Simulation summary

At the r2SCAN level, Cs3Rb3Cl3I2Br in Cmm2 (remark: doubtful: it includes the strain energy of another functional's geometry) shows an energy of mixing from CsRbClBr and CsRbClI in the P4mm structure of 4.737 meV/atom. At the PBEsol level, a neutral missing Nb atom (V_Nb) in TiNbMoSi6 in P2 (36-atom cell, μ_i = μ_i(pure element)) shows a formation energy of 3.9 eV.